Relaxed structures from a DFT study of N on O's site in Sc2O3 (Ia-3)

They can include metastable forms, forms that only their symmetry keeps from distorting, and reference structures, such as a clean host or a free molecule. Many lattices were held, and may come from another functional. Learned potentials proposed many of the starting structures, and made any amorphous part.

A supercell with the defect (1 N, 47 O and 32 Sc atoms, charge -1), relaxed in r2SCAN:
80
Lattice="0 9.8337 0 0 0 -9.8337 -9.8337 0 0" pbc="T T T"
Sc -4.918 0.003 -9.832
Sc -0.003 0.003 -9.831
Sc -2.458 2.106 -9.821
Sc -4.91 4.923 -9.828
Sc -0.005 4.917 -9.827
O -6.311 1.292 -8.896
O -3.54 3.62 -8.908
O -8.442 6.21 -8.902
O -1.391 8.549 -8.901
O -0.943 1.381 -8.55
O -8.879 3.528 -8.56
O -3.989 6.33 -8.559
O -1.295 5.885 -8.479
O -5.861 8.448 -8.545
O -3.63 0.936 -8.437
O -6.208 3.985 -8.449
O -8.546 8.896 -8.443
Sc -4.922 2.467 -7.732
Sc -0.003 7.366 -7.733
Sc -7.024 -0.001 -7.366
Sc -7.73 4.916 -7.372
Sc -2.101 9.831 -7.371
Sc -2.785 4.89 -7.349
Sc -0.024 2.492 -7.021
Sc -4.914 7.369 -7.022
O -8.531 0.918 -6.286
N -1.287 3.97 -6.321
O -6.207 5.857 -6.311
O -3.627 8.896 -6.308
O -5.855 1.382 -6.21
O -4.032 3.529 -6.208
O -8.878 6.322 -6.214
O -0.941 8.426 -6.21
O -8.396 3.625 -5.861
O -6.305 8.54 -5.854
O -1.398 1.247 -5.845
O -3.541 6.219 -5.847
Sc -2.426 2.835 -4.958
Sc -0.035 4.886 -4.964
Sc -4.912 0.002 -4.916
Sc 0 -0.001 -4.922
Sc -7.377 2.1 -4.922
Sc -4.914 4.915 -4.919
Sc -7.381 7.015 -4.913
Sc -2.457 7.722 -4.915
O -3.538 1.281 -3.972
O -6.304 3.624 -3.971
O -1.394 6.215 -3.967
O -8.438 8.546 -3.977
O -8.898 1.391 -3.621
O -0.935 3.527 -3.596
O -5.85 6.31 -3.624
O -3.978 8.439 -3.625
O -6.21 0.936 -3.524
O -3.624 3.984 -3.527
O -8.529 5.872 -3.513
O -1.291 8.895 -3.524
Sc -4.906 2.463 -2.821
Sc -9.829 7.363 -2.819
Sc -7.734 0.002 -2.461
Sc -2.813 0.007 -2.466
Sc -7.022 4.921 -2.464
Sc -2.098 4.915 -2.466
Sc -0.003 2.464 -2.1
Sc -4.916 7.375 -2.103
O -1.292 0.94 -1.393
O -8.541 3.979 -1.394
O -3.626 5.859 -1.395
O -6.209 8.899 -1.392
O -3.979 1.395 -1.285
O -5.851 3.53 -1.291
O -0.935 6.306 -1.297
O -8.895 8.444 -1.29
O -8.441 1.29 -0.936
O -1.39 3.626 -0.925
O -6.308 6.213 -0.938
O -3.531 8.551 -0.941
Sc -7.373 2.818 -0.004
Sc -2.46 7.022 -0.002
Sc -7.378 7.733 -0.001

A supercell with the defect (1 N, 47 O and 32 Sc atoms, charge -1), relaxed in HSE06:
80
Lattice="0 9.8337 0 0 0 -9.8337 -9.8337 0 0" pbc="T T T"
Sc -4.918 0.003 -9.832
Sc -0.004 0.003 -9.831
Sc -2.458 2.107 -9.822
Sc -4.91 4.923 -9.828
Sc -0.005 4.917 -9.826
O -6.309 1.293 -8.893
O -3.542 3.619 -8.905
O -8.443 6.211 -8.898
O -1.39 8.55 -8.898
O -0.946 1.379 -8.55
O -8.876 3.53 -8.56
O -3.987 6.327 -8.559
O -6.208 3.981 -8.451
O -1.295 5.889 -8.48
O -5.864 8.45 -8.544
O -3.63 0.938 -8.441
O -8.546 8.893 -8.447
Sc -4.921 2.466 -7.73
Sc -0.003 7.366 -7.732
Sc -7.026 -0.001 -7.367
Sc -7.729 4.915 -7.372
Sc -2.102 9.831 -7.371
Sc -2.781 4.89 -7.348
Sc -0.027 2.495 -7.022
Sc -4.914 7.368 -7.023
O -8.532 0.921 -6.285
N -1.287 3.968 -6.317
O -6.207 5.86 -6.308
O -3.627 8.892 -6.307
O -5.857 1.379 -6.21
O -4.03 3.531 -6.209
O -8.874 6.32 -6.216
O -0.943 8.428 -6.21
O -8.396 3.624 -5.864
O -6.304 8.539 -5.857
O -1.396 1.246 -5.848
O -3.543 6.22 -5.85
Sc -2.425 2.836 -4.959
Sc -0.036 4.886 -4.964
Sc -4.912 0.002 -4.916
Sc 0 -0.001 -4.923
Sc -7.377 2.1 -4.922
Sc -4.914 4.915 -4.919
Sc -7.381 7.016 -4.914
Sc -2.458 7.721 -4.916
O -3.54 1.281 -3.969
O -6.303 3.623 -3.967
O -1.393 6.216 -3.962
O -8.441 8.545 -3.973
O -8.895 1.389 -3.621
O -0.937 3.53 -3.592
O -5.853 6.307 -3.623
O -3.976 8.441 -3.625
O -6.21 0.938 -3.526
O -3.624 3.982 -3.529
O -8.528 5.876 -3.515
O -1.291 8.892 -3.526
Sc -4.907 2.463 -2.82
Sc -9.83 7.363 -2.818
Sc -7.733 0.002 -2.461
Sc -2.813 0.007 -2.467
Sc -7.024 4.92 -2.464
Sc -2.099 4.915 -2.465
Sc -0.003 2.464 -2.101
Sc -4.916 7.375 -2.105
O -1.292 0.943 -1.39
O -8.541 3.976 -1.392
O -3.625 5.862 -1.393
O -6.21 8.895 -1.389
O -3.977 1.392 -1.287
O -5.854 3.532 -1.292
O -0.938 6.303 -1.297
O -8.893 8.446 -1.291
O -8.442 1.29 -0.94
O -1.388 3.626 -0.927
O -6.306 6.213 -0.942
O -3.533 8.55 -0.945
Sc -7.373 2.817 -0.004
Sc -2.46 7.023 -0.001
Sc -7.378 7.732 -0.001

A supercell with the defect (1 N, 47 O and 32 Sc atoms, charge -1), relaxed in PBEsol:
80
Lattice="0 9.8337 0 0 0 -9.8337 -9.8337 0 0" pbc="T T T"
Sc -4.918 0.003 -9.832
Sc -0.004 0.003 -9.832
Sc -2.458 2.1 -9.821
Sc -4.911 4.923 -9.828
Sc -0.006 4.917 -9.826
O -6.309 1.293 -8.894
O -3.542 3.619 -8.907
O -8.445 6.211 -8.9
O -1.39 8.549 -8.9
O -8.878 3.532 -8.559
O -3.989 6.325 -8.558
O -0.945 1.379 -8.55
O -6.208 3.983 -8.451
O -1.295 5.887 -8.477
O -5.862 8.45 -8.544
O -3.629 0.937 -8.441
O -8.545 8.895 -8.448
Sc -4.921 2.466 -7.738
Sc -0.003 7.367 -7.738
Sc -7.019 -0.001 -7.366
Sc -7.735 4.916 -7.372
Sc -2.096 9.831 -7.371
Sc -2.791 4.889 -7.347
Sc -0.025 2.493 -7.017
Sc -4.914 7.369 -7.016
O -8.53 0.919 -6.284
N -1.287 3.97 -6.318
O -6.207 5.858 -6.307
O -3.626 8.894 -6.306
O -5.855 1.38 -6.21
O -4.028 3.532 -6.21
O -8.876 6.319 -6.216
O -0.941 8.431 -6.211
O -8.401 3.623 -5.863
O -6.303 8.539 -5.856
O -1.395 1.25 -5.848
O -3.542 6.219 -5.848
Sc -2.425 2.84 -4.959
Sc -0.036 4.885 -4.964
Sc -4.912 0.002 -4.915
Sc 0.001 0 -4.923
Sc -7.377 2.094 -4.922
Sc -4.913 4.915 -4.918
Sc -7.381 7.01 -4.913
Sc -2.457 7.728 -4.915
O -3.54 1.28 -3.969
O -6.302 3.623 -3.969
O -1.392 6.216 -3.964
O -8.441 8.546 -3.975
O -8.897 1.388 -3.621
O -0.935 3.53 -3.596
O -5.851 6.307 -3.623
O -3.977 8.441 -3.625
O -6.21 0.937 -3.527
O -3.623 3.982 -3.53
O -8.528 5.876 -3.516
O -1.292 8.893 -3.528
Sc -4.907 2.462 -2.826
Sc -9.829 7.363 -2.824
Sc -7.74 0.002 -2.461
Sc -2.819 0.006 -2.466
Sc -7.017 4.921 -2.463
Sc -2.093 4.915 -2.466
Sc -0.004 2.464 -2.095
Sc -4.916 7.375 -2.098
O -1.293 0.941 -1.39
O -8.542 3.978 -1.391
O -3.625 5.861 -1.391
O -6.21 8.897 -1.388
O -3.979 1.392 -1.287
O -5.853 3.533 -1.292
O -0.937 6.302 -1.297
O -8.894 8.447 -1.291
O -8.444 1.291 -0.938
O -1.388 3.625 -0.927
O -6.306 6.214 -0.94
O -3.534 8.549 -0.944
Sc -7.373 2.823 -0.005
Sc -2.461 7.016 -0.001
Sc -7.378 7.739 -0.002

A supercell with the defect (1 N, 47 O and 32 Sc atoms, charge -1), relaxed in RPBE:
80
Lattice="0 9.8337 0 0 0 -9.8337 -9.8337 0 0" pbc="T T T"
Sc -4.918 0.003 -9.833
Sc -0.003 0.003 -9.832
Sc -2.458 2.105 -9.821
Sc -4.91 4.924 -9.828
Sc -0.005 4.916 -9.826
O -6.319 1.288 -8.899
O -3.531 3.624 -8.91
O -8.434 6.207 -8.905
O -1.401 8.553 -8.905
O -0.939 1.389 -8.554
O -8.883 3.52 -8.563
O -3.993 6.337 -8.563
O -1.291 5.882 -8.467
O -5.858 8.44 -8.548
O -3.634 0.932 -8.43
O -6.204 3.988 -8.441
O -8.55 8.9 -8.437
Sc -4.921 2.466 -7.733
Sc -0.002 7.367 -7.734
Sc -7.024 -0.001 -7.366
Sc -7.731 4.916 -7.373
Sc -2.1 9.831 -7.372
Sc -2.784 4.889 -7.347
Sc -0.025 2.492 -7.02
Sc -4.915 7.369 -7.022
O -8.536 0.916 -6.295
N -1.284 3.972 -6.325
O -6.203 5.853 -6.318
O -3.631 8.898 -6.317
O -5.851 1.39 -6.206
O -4.032 3.52 -6.204
O -8.881 6.33 -6.212
O -0.937 8.42 -6.206
O -8.39 3.628 -5.858
O -6.314 8.543 -5.851
O -1.406 1.245 -5.842
O -3.531 6.215 -5.844
Sc -2.425 2.837 -4.96
Sc -0.037 4.886 -4.966
Sc -4.911 0.002 -4.916
Sc 0.001 -0.001 -4.923
Sc -7.377 2.099 -4.922
Sc -4.913 4.915 -4.918
Sc -7.381 7.014 -4.913
Sc -2.457 7.723 -4.915
O -3.529 1.279 -3.976
O -6.313 3.627 -3.973
O -1.403 6.212 -3.969
O -8.43 8.549 -3.98
O -8.901 1.399 -3.625
O -0.931 3.52 -3.599
O -5.846 6.318 -3.627
O -3.982 8.432 -3.629
O -6.206 0.933 -3.516
O -3.627 3.988 -3.52
O -8.533 5.869 -3.507
O -1.287 8.898 -3.516
Sc -4.906 2.463 -2.822
Sc -9.829 7.363 -2.819
Sc -7.735 0.002 -2.461
Sc -2.814 0.007 -2.467
Sc -7.022 4.92 -2.464
Sc -2.098 4.915 -2.465
Sc -0.003 2.464 -2.099
Sc -4.916 7.375 -2.103
O -1.288 0.937 -1.4
O -8.546 3.983 -1.402
O -3.629 5.856 -1.403
O -6.206 8.902 -1.399
O -3.983 1.403 -1.282
O -5.847 3.522 -1.288
O -0.932 6.313 -1.292
O -8.899 8.436 -1.287
O -8.432 1.286 -0.934
O -1.399 3.63 -0.922
O -6.317 6.209 -0.936
O -3.523 8.554 -0.939
Sc -7.372 2.819 -0.005
Sc -2.461 7.021 -0.001
Sc -7.378 7.734 -0.002
